DFT results

AlAu$_{6}$La$_{2}$ (P$\bar{3}$m1, No. 164) | r2SCAN | bulk modulus 99 GPa
C$_{16}$H$_{13}$Br$_{4}$N (P$\bar{1}$, No. 2) | r2SCAN+rVV10 | mean electron mass 7.00 m_e
Mg5PdPb (P4/mmm) | r2SCAN | permittivity at 633 nm (ε1) -13 | permittivity at 633 nm (ε2) 38
La$_{5}$Si$_{2}$Te (I4/mcm, No. 140) | r2SCAN | site moments (Si) -0.03 μB